Simulation summary

## ferroelectric orthorhombic HfO2, W on the Hf site, charge 0, spin 1, about C1 symmetry, nucleus: Hf with 7 O at 2.04 to 2.25 Å, 3.51 Å from the atom with the most spin
DD-PBE0 on HSE06 geometries results
remark: hardly checked against measurements for such a metal; the electron may be partly the host's own; the isotropic part lacks core polarization
isotropic hyperfine coupling constant of ¹⁷⁷Hf: 5.71 MHz
¹⁷⁷Hf anisotropic hyperfine parameter b (A∥ = a + 2b): 0.34 MHz